Computed values

1. Si(001)-(2×1):H surface (termination intact outside the sites involved), band of the Ge-H stretch of GeH bonded to two Si (one mode per cell) at the reacting site after the step Cl* + H* → HCl(g) (with both atoms from the first of two neighbouring top atoms that aren't dimerised (SiH-Cl and GeH-H); each site atom also has an outer H), cell area 2.4 nm²: r2SCAN+rVV10 (remark: the product may have lower forms) ω_harm 2062 cm⁻¹, anharmonicity-corrected wavenumber (Morse model) 1982 cm⁻¹, vibrational wavenumber in the harmonic approximation with hydrogen exchanged for deuterium 1468 cm⁻¹